Computed values

r2SCAN+rVV10 gives CF₄ on β-Si₃N₄(0001) with surface coverages of 6.0 OH/nm² and 6.0 NH/nm² (non-dissociative adsorption, θ = 0.67 nm⁻²) (remark: the surface is metastable, as it has a lower form) a surface preparation energy (distortion to the adsorption geometry) of 0.00 eV, a distortion energy of the adsorbate, E_dist,ads of 0.00 eV, an adsorbate-slab interaction energy, excluding deformation energies of -0.29 eV, a ΔEc,nl on adsorption (nonlocal dispersion term) of -0.18 eV, a ΔE_ZPE on adsorption of 0.02 eV and a highest adsorbate harmonic frequency of 1256 cm-1.

B2GP-PLYP-D3(BJ)//ωB97X-D3(BJ) gives the gas-phase dissociative electron attachment e⁻ + Pt(PF3) → Pt + PF3⁻ (remark: not checked against measurements; includes a large, rough spin-orbit shift; a ground state's spin is unsure) a 0 K thermochemical threshold energy of 3.43 eV.

r2SCAN+rVV10 gives the antipolar Pbca phase of HfO₂ with 6.25% of the cations replaced by Si, layer by layer, in adjacent cation planes normal to the b axis of the ferroelectric phase (supercell of Hf₃₀Si₂O₆₄, σij = 0 for all components) (remark: not checked against measurements) a shortest pseudocubic lattice parameter of 4.978 Å, an intermediate pseudocubic lattice parameter of 5.039 Å and a longest pseudocubic axis of 5.183 Å.

LAK on r2SCAN geometries predicts that a Zn atom (neighbours O at 1.83, 1.88 and 1.97 Å; nearest metal Zn at 2.80 Å; 2.24 Å from the defect) at interstitial H (charge +1; as a hydroxyl; nearest metals Zn at 2.2 Å, Ga at 2.4 Å, Zn at 2.6 Å, Zn at 2.7 Å and In at 2.7 Å) in a-InGaZnO₄ (cooling rate 270 K/ps) (remark: such values missed their lab check; a learned potential made the glass) has a ⁶⁷Zn quadrupolar coupling constant C_Q of 50.0 MHz and a quadrupolar asymmetry of 0.59.

ωB97M-V//PBE0-D3(BJ) gives the gas-phase reaction GaBr3(OMe2) → GaBr3 + Me2O (remark: this method missed its lab check) a DH_298 (bond dissociation enthalpy) of 94.4 kJ/mol, a Gibbs free energy of reaction at 298 K and 1 bar of 49 kJ/mol, a Gibbs free energy of reaction at 500 K and 1 bar of 16 kJ/mol and a Gibbs free energy of reaction at 700 K and 1 bar of -16 kJ/mol.

ωB97M-V//ωB97X-D3(BJ) gives the gas-phase abstraction TiI4 + H → TiI3 + HI an Eckart tunneling coefficient of the highest-lying transition state at 100 °C of 1, an Eckart tunneling coefficient of the highest-lying transition state at 200 °C of 1, an Eckart tunneling coefficient of the highest-lying transition state at 300 °C of 1 and an Eckart tunneling coefficient of the highest-lying transition state at 400 °C of 1.

r²SCAN gives an O atom (bonded to 1 In, 1 Ga and 1 Zn; to 2 In, 1 Ga and 1 Zn without the defect; 3.82 Å from the defect) at interstitial H (charge -1; as H on metal; nearest metals Zn at 1.7 Å, In at 1.8 Å, Zn at 2.6 Å, Ga at 3.2 Å and Zn at 3.2 Å) in amorphous InGaZnO_x (In/Ga/Zn molar ratio 1/1/4) (remark: such values missed their lab check; a learned potential made the glass; usually not the lowest form at this charge) an oxygen-17 quadrupolar coupling C_Q of 4.36 MHz and a quadrupolar asymmetry of 0.68.

r²SCAN predicts that magnesium- and tantalum-codoped wurtzite AlN, with 4.17% and 2.08% of cation sites occupied, respectively (zero stress, single Al₄₅Mg₂TaN₄₈ SQS, lowest-energy unconstrained switching path found, 48 f.u. reversed) (remark: not checked against measurements) has a transition-state energy for polarization switching, relative to the initial polar state of 85.2 meV per formula unit.

ωB97M-V//ωB97X-D3(BJ) gives the gas-phase dissociative ionization e⁻ + In(NHMe) → In + NHMe⁺ (rearranged) + 2 e⁻ (remark: not checked against measurements) a 0 K thermochemical threshold energy of 8.61 eV.

r2SCAN+rVV10 gives SiF₄ precursor or reactant on an unpassivated monoclinic ZrO₂(-111) surface (coverage 0.75 per nm², reacted: split into SiF3 (on O and Zr) and F (on Zr), 1 Si-F bond opened) (remark: not checked against measurements; other products may be lower) a reaction energy for chemisorption from the gas, with reaction at the surface (negative = exothermic) of -2.36 eV.

r²SCAN predicts that an O atom (bonded to 1 In and 2 Zn; 3.98 Å from the defect) at interstitial H (charge +1; as a hydroxyl; nearest metals In at 2.6 Å, Ga at 2.6 Å, In at 2.7 Å, Ga at 2.8 Å and In at 2.8 Å) in amorphous In-Ga-Zn oxide (In:Ga:Zn = 2:1:1) (remark: not checked against measurements; a learned potential made the glass; without the cell's charged background, about 0.2 eV higher per unit of positive charge; with the core hole its sign may differ) has an O 1s binding energy shift in the initial-state approximation, relative to the O mean in the pristine film of -0.46 eV and a change in the atom's initial-state O 1s binding energy on introducing the defect of 0.04 eV.

HSE predicts that Ni on C's site in C (Fd-3m) (net spin 1 μB at charge +1 and 2 μB at charge 0) (remark: the spin is unsure) has a trap level Et − Ev (+/0) of 1.39 eV and a trap depth Ec − Et (+/0) of 3.91 eV.

r²SCAN predicts that an O atom (bonded to 2 In and 2 Zn; 3.72 Å from the defect) at interstitial H (charge -1; as a hydroxyl; nearest metals In at 2.4 Å, In at 2.5 Å, Ga at 2.9 Å, Ga at 2.9 Å and In at 3.1 Å) in amorphous In-Ga-Zn oxide (In:Ga:Zn = 4:2:3) (remark: not checked against measurements; a learned potential made the glass; it may ionize in a larger cell; metals trap two of the electrons, and in HSE06 such forms are almost never as stable as charge +1; includes a lasting rearrangement of the glass; without the cell's charged background, about 0.2 eV higher per unit of positive charge; with the core hole its sign may differ) has an O 1s binding energy shift in the initial-state approximation, relative to the O mean in the pristine film of -0.33 eV and a change in the atom's initial-state O 1s binding energy on introducing the defect of -0.06 eV.

optB88-vdW//rev-vdW-DF2 predicts that the reaction SiH2I2* → SiHI2* + H* on Si-terminated NbSi2(10-12) (remark: not checked against measurements; an adsorbate has partly split) has an energy of reaction with all species adsorbed separately of -0.18 eV.

r2SCAN+rVV10//rev-vdW-DF2 gives CH₂CHC_ads on molybdenum (321) (remark: the same calculation in rev-vdW-DF2 missed its lab check) a formation energy w.r.t. CH₄(g) + H₂(g) of 1.68 eV.

r²SCAN gives the Σ51 (551)[1-10] symmetric tilt grain boundary in rock-salt HfN (remark: not checked against measurements) a work of separation of the perfect crystal along the grain boundary planes of 5.19 J/m^2.